Calculated properties

Ir2SbS3 (P21) by r2SCAN+rVV10 (remark: the magnetic order is undecided) → magnetization M 0.07 μ_B/atom
barium manganese phosphide Ba7Mn16P16 (P4/mmm) by r²SCAN → magnetization M 0.00 μ_B/atom
Cr5S7Cl (R3m) by GGA-PBE → magnetization M 0.00 μ_B/atom
Hg3Te2I2 (C2) by rev-vdW-DF2 → magnetization M 0.00 μ_B/atom
lithium manganese oxide Li5Mn4O10 (P1) by r2SCAN+U (remark: the magnetic order is undecided) → magnetization M 0.68 μ_B/atom
cubic sodium tantalate by r²SCAN → magnetization M 0.00 μ_B/atom
cesium silver lead fluoride Cs2AgPbF6 (Fm-3m) by r²SCAN → magnetization M 0.00 μ_B/atom
intermetallic YOsGa2 (P63/mmc) by r²SCAN → magnetization M 0.00 μ_B/atom
TiClF3 (C2/m) by r2SCAN+rVV10 → magnetization M 0.00 μ_B/atom
lanthanum osmium carbide LaOsC2 (Cc) by r²SCAN → magnetization M 0.00 μ_B/atom
Ta5ReRu4 (R-3m) by GGA-PBE → magnetization M 0.00 μ_B/atom
Na6O(SO4)S (F-43m) by r²SCAN → magnetization M 0.00 μ_B/atom
Sr3Cr2Ir2O12 (Pn-3m) by r²SCAN → magnetization M 0.00 μ_B/atom
HfTa2O7 (Aem2) by GGA-PBE → magnetization M 0.00 μ_B/atom
intermetallic LaGa2 (P6/mmm) by GGA-PBE → magnetization M 0.00 μ_B/atom
manganese rhodium silicide MnRhSi (Pnma) by GGA-PBE → magnetization M 1.16 μ_B/atom
Cs2SnI2Cl2 (Pbam) by HSEsol → magnetization M 0.00 μ_B/atom
RbBiF6 (rubidium hexafluorobismuthate) (P63/mmc) by r²SCAN → magnetization M 0.00 μ_B/atom
silver gold iodide AgAuI2 (P3221) by r2SCAN+rVV10 → magnetization M 0.00 μ_B/atom
intermetallic PtCuAl (Pnma) by r²SCAN → magnetization M 0.00 μ_B/atom
epsilon-iron oxyhydroxide (Pmn21) by r²SCAN → magnetization M 0.00 μ_B/atom
intermetallic Sm2ZnBi4 (P-4m2) by r2SCAN+rVV10 (remark: 4f moments left out) → magnetization M 0.00 μ_B/atom
MgBe2Al(PO4)3 (C2) by HSE06 → magnetization M 0.00 μ_B/atom
ThN2 (thorium dinitride) (I4/mmm) by r²SCAN → magnetization M 0.00 μ_B/atom